Simulation summary

r2SCAN meta-GGA gives a (100) slab of SiO₂ (silicon dioxide) in I4̄2d, tetragonal a surface energy γ of 1.33 J m-2. In the lab, SiO2 (amorphous) shows a mean surface energy of 0.27 J/m² (surface enthalpy).

r²SCAN+U+rVV10 predicts that a (011) slab of Al₂VO₅ (aluminum vanadium oxide) in Cmcm, orthorhombic has a surface energy γ of 1.17 J m-2.